gas-phase reaction e + HfCl4(PH3) → HfCl3(PH3) + Cl⁺ + 2e by ωB97M-V//ωB97X-D3(BJ) (remark: not checked against measurements) -> thermodynamic threshold energy at 0 K 18.07 eV
the gas-phase dissociative ionization e⁻ + AlF(OH)2 → AlF(OH) + OH⁺ + 2 e⁻ by B2GP-PLYP-D3(BJ)//ωB97X-D3(BJ) (remark: not checked against measurements) -> thermodynamic threshold energy at 0 K 18.39 eV
gas-phase reaction e + CFCl2I → CFClI + Cl⁺ + 2e by B2GP-PLYP-D3(BJ)//ωB97X-D3(BJ) (remark: this method's mean absolute error is over its lab check's limit) -> thermodynamic threshold energy at 0 K 15.95 eV
gas-phase dissociative electron attachment e⁻ + GaCl2(NMe2) → GaCl(NMe2)⁻ + Cl by PBE0-D3(BJ)//ωB97X-D3(BJ) (remark: not checked against measurements) -> thermodynamic threshold energy at 0 K 2.02 eV
the gas-phase dissociative electron attachment e⁻ + GaF2I → GaF2 + I⁻ by ωB97M-V//ωB97X-D3(BJ) (remark: not checked against measurements) -> thermodynamic threshold energy at 0 K -0.10 eV
gas-phase dissociative ionization e⁻ + GaMe(OH) → GaMe + OH⁺ + 2 e⁻ by B2GP-PLYP-D3(BJ)//ωB97X-D3(BJ) (remark: not checked against measurements) -> thermodynamic threshold energy at 0 K 15.87 eV
gas-phase ion-pair formation e⁻ + ZrCp(NH2) → Zr(NH2)⁺ + Cp⁻ + e⁻ by CCSD(T)//ωB97X-D3(BJ) (remark: not checked against measurements) -> thermodynamic threshold energy at 0 K 8.92 eV
dissociative electron attachment to gas-phase WO2Br yielding WO2⁻ + Br by r²SCAN-D4//ωB97X-D3(BJ) (remark: not checked against measurements; includes a large, rough spin-orbit shift) -> thermodynamic threshold energy at 0 K 2.26 eV
the gas-phase ion-pair formation e⁻ + Ta(NEt2)2 → Ta(NEt2)⁻ + NEt2⁺ (rearranged) + e⁻ by B2GP-PLYP-D3(BJ)//ωB97X-D3(BJ) (remark: not checked against measurements) -> thermodynamic threshold energy at 0 K 9.12 eV
gas-phase reaction e + TaHF → TaH + F⁺ + 2e by ωB97M-V//ωB97X-D3(BJ) (remark: not checked against measurements; includes a large, rough spin-orbit shift; a ground state's spin is unsure) -> thermodynamic threshold energy at 0 K 23.69 eV
gas-phase dissociative electron attachment e⁻ + Ru(Me-amd)2(CO) → Ru(Me-amd)2⁻ + CO, Me-amd: N,N'-dimethylacetamidinato by ωB97M-V//ωB97X-D3(BJ) (remark: not checked against measurements; far from the other functionals; the double hybrid and the other functionals disagree) -> thermodynamic threshold energy at 0 K 1.27 eV
the gas-phase ion-pair formation e⁻ + SiMe(OEt)3 → SiMe(OEt)2⁺ + OEt⁻ + e⁻ by PBE0-D3(BJ)//ωB97X-D3(BJ) (remark: not checked against measurements) -> thermodynamic threshold energy at 0 K 9.27 eV
the gas-phase ion-pair formation e⁻ + Te(OH)(OMe) → Te(OH)⁻ + OCH3⁺ (rearranged) + e⁻ by PBE0-D3(BJ)//ωB97X-D3(BJ) (remark: not checked against measurements) -> thermodynamic threshold energy at 0 K 7.82 eV
dissociative (e,2e) reaction of gas-phase CaI leading to I⁺ and atomic Ca by B2GP-PLYP-D3(BJ)//ωB97X-D3(BJ) (remark: not checked against measurements) -> thermodynamic threshold energy at 0 K 13.12 eV
formation of the SiF⁺/H⁻ ion pair in electron collisions with free SiHF molecules by PBE0-D3(BJ)//ωB97X-D3(BJ) (remark: not checked against measurements) -> thermodynamic threshold energy at 0 K 9.92 eV
the gas-phase dissociative electron attachment e⁻ + SiH2(OH2) → SiH(OH2) + H⁻ by B2GP-PLYP-D3(BJ)//ωB97X-D3(BJ) (remark: not checked against measurements) -> thermodynamic threshold energy at 0 K 2.69 eV
gas-phase dissociative ionization e⁻ + ZnMe(OEt) → ZnMe + OEt⁺ (rearranged) + 2 e⁻ by CCSD(T)//ωB97X-D3(BJ) (remark: not checked against measurements) -> thermodynamic threshold energy at 0 K 10.24 eV
Cl-atom loss on electron ionization of gaseous IrOCl (products: IrO⁺ + Cl + 2 e⁻) by CCSD(T)//ωB97X-D3(BJ) (remark: not checked against measurements; some of this molecule's thresholds have a large triples correction; spin-contaminated) -> thermodynamic threshold energy at 0 K 13.59 eV
gas-phase dissociative electron attachment e⁻ + C3F8 → n-C3F7 + F⁻, parent molecule: octafluoropropane by PBE0-D3(BJ)//ωB97X-D3(BJ) (remark: not checked against measurements) -> thermodynamic threshold energy at 0 K 1.90 eV
gas-phase dissociative electron attachment e⁻ + MoCl4(NCMe)2 → MoCl3(NCMe)2 + Cl⁻, NCMe: acetonitrile by ωB97M-V//ωB97X-D3(BJ) (remark: not checked against measurements) -> thermodynamic threshold energy at 0 K -0.81 eV
H-atom loss on electron ionization of gaseous IrH(CO) (products: Ir(CO)⁺ + H + 2 e⁻) by CCSD(T)//ωB97X-D3(BJ) (remark: not checked against measurements; includes a large, rough spin-orbit shift) -> thermodynamic threshold energy at 0 K 11.49 eV
O-atom loss on electron ionization of gaseous SOF2 (products: SF2⁺ + O + 2 e⁻) by ωB97M-V//ωB97X-D3(BJ) (remark: not checked against measurements) -> thermodynamic threshold energy at 0 K 15.48 eV
gas-phase ion-pair formation e⁻ + Mg(allyl)2 → Mg(allyl)⁺ + allyl⁻ + e⁻ by ωB97M-V//ωB97X-D3(BJ) (remark: not checked against measurements) -> thermodynamic threshold energy at 0 K 8.33 eV
the gas-phase dissociative ionization e⁻ + CF3CN → CF3C⁺ (rearranged) + N + 2 e⁻, parent molecule: trifluoroacetonitrile by PBE0-D3(BJ)//ωB97X-D3(BJ) -> thermodynamic threshold energy at 0 K 17.54 eV